Calculated properties

Task: estimate the PBEsol result for Sr2AlTaO6 (No. 12) ([010] axis strained uniaxially by +1.5%).
Answer: strain energy 2.181 meV atom⁻¹ and uniaxial stress (tension positive) 4.131 GPa